Task: estimate the DFT-PBEsol result for LaMgZn2Al2 (P-3m1).
Answer: in-plane ρ0 × λ (⊥ c) 17.99 10⁻¹⁶ Ω m², c-axis resistivity–mean free path product 11.97 10⁻¹⁶ Ω m², VRH Poisson's ratio 0.261, vL (polycrystal) 4.987 km s⁻¹, isotropic aggregate VS 2.835 km s⁻¹ and Debye temperature derived from elastic moduli 346.1 K

Task: estimate the DFT-PBEsol result for WTaCu2 (P-6m2) (on the lattice of TiTaCu2).
Answer: in-plane ρ0 × λ (⊥ c) 6.553 10⁻¹⁶ Ω m² and c-axis resistivity–mean free path product 13.72 10⁻¹⁶ Ω m²

Q: What does DFT-r2SCAN give for hexagonal YNiCu (P-6m2)?
A: The in-plane ρ0 × λ (⊥ c) is 10.28 10⁻¹⁶ Ω m² and the c-axis resistivity–mean free path product is 13.36 10⁻¹⁶ Ω m².

Task: estimate the DFT-PBEsol result for tetragonal CaPtCuGe2 (I-4m2).
Answer: in-plane ρ0 × λ (⊥ c) 11.81 10⁻¹⁶ Ω m², c-axis resistivity–mean free path product 11.15 10⁻¹⁶ Ω m², VRH Poisson's ratio 0.363, vL (polycrystal) 4.087 km s⁻¹, isotropic aggregate VS 1.893 km s⁻¹ and Debye temperature derived from elastic moduli 242.9 K

Q: What does DFT-r2SCAN give for hexagonal WMoSi2 (P-6m2)?
A: The in-plane ρ0 × λ (⊥ c) is 19.01 10⁻¹⁶ Ω m² and the c-axis resistivity–mean free path product is 15.41 10⁻¹⁶ Ω m².

Task: estimate the DFT-r2SCAN result for rhombohedral VSiC2 (R3m) (using the MoSiC2 cell parameters).
Answer: in-plane ρ0 × λ (⊥ c) 17.11 10⁻¹⁶ Ω m² and c-axis resistivity–mean free path product 12.64 10⁻¹⁶ Ω m²

Q: What does DFT-PBEsol give for hexagonal BaPtCu4 (P-6m2)?
A: The in-plane ρ0 × λ (⊥ c) is 25.97 10⁻¹⁶ Ω m², the c-axis resistivity–mean free path product is 17.37 10⁻¹⁶ Ω m², the VRH Poisson's ratio is 0.332, the vL (polycrystal) is 4.010 km s⁻¹, the isotropic aggregate VS is 2.010 km s⁻¹ and the Debye temperature derived from elastic moduli is 262.7 K.

Q: What does DFT-PBEsol give for hexagonal Ba2Ir (P6_3mc)?
A: The in-plane ρ0 × λ (⊥ c) is 32.59 10⁻¹⁶ Ω m², the c-axis resistivity–mean free path product is 21.88 10⁻¹⁶ Ω m², the VRH Poisson's ratio is 0.290, the vL (polycrystal) is 1.772 km s⁻¹, the isotropic aggregate VS is 0.964 km s⁻¹ and the Debye temperature derived from elastic moduli is 93.39 K.

Task: estimate the DFT-r2SCAN result for MgIr2In (P4/mmm).
Answer: in-plane ρ0 × λ (⊥ c) 11.91 10⁻¹⁶ Ω m² and c-axis resistivity–mean free path product 11.26 10⁻¹⁶ Ω m²

Q: What does WC give for Au (+0.75% axial strain in the [111] direction)?
A: The in-plane ρ0 × λ (⊥ c) is 8.429 10⁻¹⁶ Ω m² and the c-axis resistivity–mean free path product is 8.533 10⁻¹⁶ Ω m².

Task: estimate the DFT-PBEsol result for hexagonal PtRh5 (P-62m).
Answer: in-plane ρ0 × λ (⊥ c) 4.733 10⁻¹⁶ Ω m², c-axis resistivity–mean free path product 2.766 10⁻¹⁶ Ω m², VRH Poisson's ratio 0.332, vL (polycrystal) 5.560 km s⁻¹, isotropic aggregate VS 2.787 km s⁻¹ and Debye temperature derived from elastic moduli 387.9 K

Task: estimate the DFT-r2SCAN result for tetragonal MgHfCu2 (P4/mmm).
Answer: in-plane ρ0 × λ (⊥ c) 9.490 10⁻¹⁶ Ω m² and c-axis resistivity–mean free path product 10.51 10⁻¹⁶ Ω m²

Q: What does DFT-PBEsol give for tetragonal SrPdRuGe2 (I-4m2)?
A: The in-plane ρ0 × λ (⊥ c) is 21.96 10⁻¹⁶ Ω m², the c-axis resistivity–mean free path product is 16.08 10⁻¹⁶ Ω m², the VRH Poisson's ratio is 0.242, the vL (polycrystal) is 4.741 km s⁻¹, the isotropic aggregate VS is 2.767 km s⁻¹ and the Debye temperature derived from elastic moduli is 343.4 K.

Q: What does DFT-PBEsol give for BaLiSn (P63/mmc)?
A: The in-plane ρ0 × λ (⊥ c) is 25.08 10⁻¹⁶ Ω m², the c-axis resistivity–mean free path product is 10.90 10⁻¹⁶ Ω m², the VRH Poisson's ratio is 0.310, the vL (polycrystal) is 2.780 km s⁻¹, the isotropic aggregate VS is 1.459 km s⁻¹ and the Debye temperature derived from elastic moduli is 155.0 K.

Task: estimate the DFT-PBEsol result for tetragonal TiTa2W3 (P4/mmm).
Answer: in-plane ρ0 × λ (⊥ c) 5.085 10⁻¹⁶ Ω m², c-axis resistivity–mean free path product 6.362 10⁻¹⁶ Ω m², VRH Poisson's ratio 0.370, vL (polycrystal) 4.492 km s⁻¹, isotropic aggregate VS 2.040 km s⁻¹ and Debye temperature derived from elastic moduli 270.6 K

Task: estimate the DFT-PBEsol result for tetragonal PtGeSi (P4/nmm).
Answer: in-plane ρ0 × λ (⊥ c) 12.94 10⁻¹⁶ Ω m², c-axis resistivity–mean free path product 11.11 10⁻¹⁶ Ω m², VRH Poisson's ratio 0.447, vL (polycrystal) 4.121 km s⁻¹, isotropic aggregate VS 1.273 km s⁻¹ and Debye temperature derived from elastic moduli 168.0 K

Q: What does DFT-PBEsol give for tetragonal BaCd2Sb (P4mm) (using the BaIn2Sb cell parameters)?
A: The in-plane ρ0 × λ (⊥ c) is 24.35 10⁻¹⁶ Ω m² and the c-axis resistivity–mean free path product is 30.47 10⁻¹⁶ Ω m².

Q: What does DFT-r2SCAN give for tetragonal HfZrInGa (P4mm)?
A: The in-plane ρ0 × λ (⊥ c) is 10.02 10⁻¹⁶ Ω m² and the c-axis resistivity–mean free path product is 36.77 10⁻¹⁶ Ω m².

Task: estimate the DFT-r2SCAN result for tetragonal ScRhAu2 (I4/mmm).
Answer: in-plane ρ0 × λ (⊥ c) 30.90 10⁻¹⁶ Ω m² and c-axis resistivity–mean free path product 14.98 10⁻¹⁶ Ω m²

Q: What does DFT-PBEsol give for tetragonal Ta2Hf2Ru (I4/mmm)?
A: The in-plane ρ0 × λ (⊥ c) is 6.583 10⁻¹⁶ Ω m², the VRH Poisson's ratio is 0.321, the vL (polycrystal) is 4.015 km s⁻¹, the isotropic aggregate VS is 2.060 km s⁻¹ and the Debye temperature derived from elastic moduli is 261.3 K.

Task: estimate the DFT-PBEsol result for rhombohedral Sc2AsTe (R3m).
Answer: in-plane ρ0 × λ (⊥ c) 15.81 10⁻¹⁶ Ω m² and c-axis resistivity–mean free path product 65.17 10⁻¹⁶ Ω m²

Task: estimate the DFT-r2SCAN result for tetragonal VSn (I4/mmm).
Answer: in-plane ρ0 × λ (⊥ c) 10.99 10⁻¹⁶ Ω m², c-axis resistivity–mean free path product 58.42 10⁻¹⁶ Ω m² and relative energy vs. the P6/mmm polymorph 42.32 meV atom⁻¹

Task: estimate the DFT-r2SCAN result for tetragonal MoCuNi2 (I-4m2).
Answer: in-plane ρ0 × λ (⊥ c) 7.641 10⁻¹⁶ Ω m² and c-axis resistivity–mean free path product 27.13 10⁻¹⁶ Ω m²

Task: estimate the DFT-r2SCAN result for tetragonal La2InGa (P4/mmm).
Answer: in-plane ρ0 × λ (⊥ c) 26.18 10⁻¹⁶ Ω m² and c-axis resistivity–mean free path product 25.04 10⁻¹⁶ Ω m²

Q: What does DFT-r2SCAN give for tetragonal MgAuCu2 (I-4m2)?
A: The in-plane ρ0 × λ (⊥ c) is 8.492 10⁻¹⁶ Ω m² and the c-axis resistivity–mean free path product is 7.722 10⁻¹⁶ Ω m².

Q: What does DFT-r2SCAN give for tetragonal WAgPtNi (I-4m2)?
A: The in-plane ρ0 × λ (⊥ c) is 9.513 10⁻¹⁶ Ω m² and the c-axis resistivity–mean free path product is 27.10 10⁻¹⁶ Ω m².

Task: estimate the DFT-r2SCAN result for tetragonal MoRu2Co (P4/mmm).
Answer: in-plane ρ0 × λ (⊥ c) 6.609 10⁻¹⁶ Ω m² and c-axis resistivity–mean free path product 8.111 10⁻¹⁶ Ω m²

Q: What does r2SCAN+rVV10 give for tetragonal WRh (P4/mmm)?
A: The in-plane ρ0 × λ (⊥ c) is 7.422 10⁻¹⁶ Ω m² and the c-axis resistivity–mean free path product is 8.639 10⁻¹⁶ Ω m².

Task: estimate the DFT-PBEsol result for Si3C (R3m).
Answer: in-plane ρ0 × λ (⊥ c) 13.60 10⁻¹⁶ Ω m² and c-axis resistivity–mean free path product 17.05 10⁻¹⁶ Ω m²

Task: estimate the DFT (LDA) result for hexagonal RhPd (P-6m2).
Answer: in-plane ρ0 × λ (⊥ c) 5.281 10⁻¹⁶ Ω m² and c-axis resistivity–mean free path product 3.963 10⁻¹⁶ Ω m²

Q: What does DFT-r2SCAN give for TaNiCu2 (P4/mmm)?
A: The in-plane ρ0 × λ (⊥ c) is 7.792 10⁻¹⁶ Ω m² and the c-axis resistivity–mean free path product is 16.10 10⁻¹⁶ Ω m².

Q: What does DFT-PBEsol give for Ir3Si2 (P-3m1)?
A: The in-plane ρ0 × λ (⊥ c) is 11.95 10⁻¹⁶ Ω m², the c-axis resistivity–mean free path product is 15.45 10⁻¹⁶ Ω m², the VRH Poisson's ratio is 0.315, the vL (polycrystal) is 5.278 km s⁻¹, the isotropic aggregate VS is 2.743 km s⁻¹ and the Debye temperature derived from elastic moduli is 379.1 K.